compound, symmetry, method, result
CoIBr, I2_12_12_1, r2SCAN+U, max. AM spin splitting 0.49 eV; mean altermagnetic band splitting 0.075 eV; energy by which the lowest altermagnetic ordering is favored over its best non-AM competitor 6.0 meV per magnetic atom
lithium cobalt fluoride (LiCoF4), I4_1md, r2SCAN+U, max. AM spin splitting 0.27 eV; mean altermagnetic band splitting 0.061 eV; energy by which the lowest altermagnetic ordering is favored over its best non-AM competitor 13.1 meV per magnetic atom
CuCl2 (copper(II) chloride), Cc, r2SCAN+rVV10, max. AM spin splitting 0.31 eV; mean altermagnetic band splitting 0.081 eV; energy by which the lowest altermagnetic ordering is favored over its best non-AM competitor 1.6 meV per magnetic atom
lithium iron chloride (LiFe2Cl5), I4_1/amd, r2SCAN+U+rVV10, max. AM spin splitting 0.25 eV; mean altermagnetic band splitting 0.035 eV; energy by which the lowest altermagnetic ordering is favored over its best non-AM competitor 1.5 meV per magnetic atom
Li2Fe2TeSe3, C2, r2SCAN, max. AM spin splitting 0.33 eV; mean altermagnetic band splitting 0.099 eV; energy by which the lowest altermagnetic ordering is favored over its best non-AM competitor 73.0 meV per magnetic atom
magnesium manganese sulfide (MgMnS2), Pnnm, r2SCAN, max. AM spin splitting 0.44 eV; mean altermagnetic band splitting 0.105 eV; energy by which the lowest altermagnetic ordering is favored over its best non-AM competitor 32.2 meV per magnetic atom
CrClF2, P4_2/mnm, r2SCAN+U, max. AM spin splitting 0.56 eV; mean altermagnetic band splitting 0.114 eV; energy by which the lowest altermagnetic ordering is favored over its best non-AM competitor 4.8 meV per magnetic atom
CoBr2 (cobalt(II) bromide), Pnnm, r2SCAN+U+rVV10, max. AM spin splitting 0.35 eV; mean altermagnetic band splitting 0.055 eV; energy by which the lowest altermagnetic ordering is favored over its best non-AM competitor 12.2 meV per magnetic atom
Fe2TiO5 (ferric titanate), Cc, r2SCAN+U, max. AM spin splitting 0.20 eV; mean altermagnetic band splitting 0.053 eV; energy by which the lowest altermagnetic ordering is favored over its best non-AM competitor 31.9 meV per magnetic atom
MnCN2 (manganese carbodiimide), P6_3/mmc, r2SCAN, max. AM spin splitting 0.20 eV; energy by which the lowest altermagnetic ordering is favored over its best non-AM competitor 2.9 meV per magnetic atom
FeTaO4, I41md, r2SCAN+rVV10, max. AM spin splitting 0.86 eV; mean altermagnetic band splitting 0.183 eV
cobalt iron vanadium oxide (CoFeVO5), Pnma, r2SCAN+U, max. AM spin splitting 0.15 eV; mean altermagnetic band splitting 0.018 eV; energy by which the lowest altermagnetic ordering is favored over its best non-AM competitor 8.1 meV per magnetic atom